Computed values

PBEsol run on rhombohedral In₂Al₃P₃As₂ (112̄0) surface (R3m, #160), 8.1 Å film finished: electron affinity (EA) = 4.20 eV
PBEsol run on hexagonal TiSiC₂ (P6₃mc, #186), P(C) defect (next to 1 Si and 3 Ti), 1 in 16 (remark: doubtful: the moment doesn't fit the electron count, so bands are partly filled on this k-mesh) finished: total magnetization of the cell = 0.874 Bohr magnetons, highest spin moment of any atom = 0.211 Bohr magnetons